Calculated properties

- InGa3P2Sb2 (P3m1), +1.5% biaxial strain in the (0001) plane: r2SCAN frequency of the lowest Γ-point optical mode (negative values denote imaginary frequencies) 40.24 cm-1
- Nb2Ni3Co (R-3m): HSE06 electronic density of states near the Fermi level (within about 0.2 eV) 1.030 states/eV per atom